r2SCAN+rVV10 predicts that the band of the umbrella of CH3 bonded to N (mixed with the antisymmetric deformation of CH3 bonded to Si; 2 modes per cell) at the reacting site after the step O-H* + SiMe2(NMe2)2 → O-SiMe2(NMe2)* + HNMe2 on Q³ α-cristobalite SiO2(101) surface (4.9 SiOH nm⁻²) (cell area 1.6 nm²) (remark: the product may have lower forms) has a contrib. of named motion to band of 79 %.